DFT results

a Ga vacancy near the interface of SiO2 on the polar faces of Al0.25Ga0.75N, 5.8 Å into the Al0.25Ga0.75N from interface 1, the metal face, (0001), of Al0.25Ga0.75N against SiO2, at a site bonded to 4 N | HISS (remark: one site in one model; a metastable level in HSE06; the defect moves or rebonds away from this site; an unsure charge correction; a broken-symmetry spin state; the same calculation in HSE06 missed its lab check) | thermodynamic charge transition level ε(+3/0) referenced to the Al0.25Ga0.75N valence band maximum 1.09 eV
V_Al near the Si3N4/Al0.25Ga0.75N interface on the polar faces of Al0.25Ga0.75N, d = 5.8 Å from interface 1 on the Al0.25Ga0.75N side, metal-polar Al0.25Ga0.75N (0001) contacting Si3N4, 4×N coordination | HISS (remark: one site in one model; a metastable level in HSE06; the same calculation in HSE06 missed its lab check) | thermodynamic charge transition level ε(0/-2) referenced to the Al0.25Ga0.75N valence band maximum 2.00 eV